First-principles data

Calculations on the Sc–Ti complex (Sc_{Hf}–Ti_{Hf}) in m-HfO2 (charge 0, spin 1/2, about C1 symmetry, nucleus: Hf with 7 O at 2.05 to 2.23 Å, 2.23 Å from the atom with the most spin) with DD-PBE0 on HSE06 geometries (remark: a lower, rearranged state exists; the isotropic part lacks core polarization) yield an A_iso(¹⁷⁷Hf) of -15.7 MHz and a ¹⁷⁷Hf anisotropic hyperfine parameter b (A∥ = a + 2b) of -0.61 MHz.